Calculated properties

rhombohedral indium(II) selenide, Moᵢ | DD-RSH-CAM (remark: a lower state may be missing; a further charge may be stable; this method missed its lab check) | q_min (lowest stable charge state) 0.00 e
monoclinic HfO2 (P21/c), Ba on Hf's site | DD-RSH-CAM | q_min (lowest stable charge state) -2 e
zinc blende gallium monophosphide (F4̄3m), Asᵢ | hybrid DFT (HSE06) (remark: a lower state may be missing; a further charge may be stable; this method missed its lab check) | q_min (lowest stable charge state) -1 e
wurtzite BeO (P63mc), interstitial B | r2SCAN with HSE06 band edges (remark: a lower state may be missing; a further charge may be stable) | q_min (lowest stable charge state) -3 e
2H-MoS2 (P63/mmc), Au on Mo's site | DD-RSH-CAM (remark: a charge may not be stable; a lower state may be missing) | q_min (lowest stable charge state) -2 e
3C-carborundum, Asᵢ | r2SCAN with HSE06 band edges (remark: a lower state may be missing; a further charge may be stable) | q_min (lowest stable charge state) 0.00 e
monoclinic gallium aluminum nitride GaAl₇N₈ (Cm), Ta(Al), chemically ordered alloy, 4b site, 4 N neighbors, mean bond length 1.89 Å | r2SCAN with HSE06 band edges (remark: a charge may not be stable) | q_min (lowest stable charge state) -1 e
sinoite (disilicon dinitride oxide), As(N) | hybrid DFT (HSE06) (remark: a charge may not be stable; a further charge may be stable) | q_min (lowest stable charge state) -2 e
anatase titanium(IV) oxide (I4₁/amd), Sn(Ti) | hybrid DFT (HSE06) | q_min (lowest stable charge state) 0.00 e
diamond cubic elemental silicon (Fd3̄m), Na(Si) | hybrid DFT (HSE06) (remark: a charge may not be stable) | q_min (lowest stable charge state) -2 e
cubic yttrium sesquioxide (Ia3̄), Pb(Y), Wyckoff 8a site, 6-fold coordinated by O, mean neighbour distance 2.28 Å | hybrid DFT (HSE06) (remark: a charge may not be stable; the carriers may be the host's own; this method missed its lab check) | q_min (lowest stable charge state) -3 e
A-type lanthanum sesquioxide, Gd(La) | DD-RSH-CAM (remark: a further charge may be stable) | q_min (lowest stable charge state) -1 e
alpha-aluminum(III) oxide, Re(Al) | r2SCAN with HSE06 band edges | q_min (lowest stable charge state) -2 e
monoclinic indium aluminum nitride InAl₇N₈ (Cm), Sb(In), ordered alloy | DD-RSH-CAM (remark: a charge may not be stable) | q_min (lowest stable charge state) -1 e
2H-tungsten(IV) selenide, As(W) | hybrid DFT (HSE06) (remark: a charge may not be stable; a further charge may be stable; this method missed its lab check) | q_min (lowest stable charge state) -1 e
2H-tungsten(IV) sulfide (P6₃/mmc), Cl(S) | r2SCAN+rVV10 with HSE06 band edges (remark: a charge may not be stable; this method missed its lab check) | q_min (lowest stable charge state) -1 e
monoclinic Al₇BN₈ (Cm), vanadium substituting for Al, chemically ordered alloy, 4b site, 4 N neighbors, mean bond length 1.90 Å | DD-RSH-CAM (remark: a charge may not be stable; the carriers may be the host's own; this method missed its lab check) | q_min (lowest stable charge state) -4 e
α-trisilicon tetranitride, Au(Si), at the 6c position, 4 × N at ⟨d⟩ = 1.74 Å | r2SCAN with HSE06 band edges | q_min (lowest stable charge state) -3 e
1T-hafnium(IV) sulfide (P3̄m1), Pᵢ | DD-RSH-CAM (remark: a lower state may be missing; a further charge may be stable; this method missed its lab check) | q_min (lowest stable charge state) -1 e
zinc blende aluminum monophosphide, Moᵢ | r2SCAN with HSE06 band edges (remark: a lower state may be missing) | q_min (lowest stable charge state) 0.00 e
C-type dysprosium sesquioxide, W(Dy), Wyckoff 8a site, 6-fold coordinated by O, mean neighbour distance 2.28 Å | r2SCAN with HSE06 band edges (remark: a charge may not be stable) | q_min (lowest stable charge state) -1 e
rhombohedral diantimony tritelluride (R3̄m), Bᵢ | hybrid DFT (HSE06) (remark: a lower state may be missing; this method missed its lab check) | q_min (lowest stable charge state) 0.00 e
rhombohedral IGZO (R3m), Ir(Ga) | DD-RSH-CAM | q_min (lowest stable charge state) -1 e
tetragonal GeSi₃ (P4̄m2), Li(Ge), ordered alloy | DD-RSH-CAM (remark: a charge may not be stable; this method missed its lab check) | q_min (lowest stable charge state) -2 e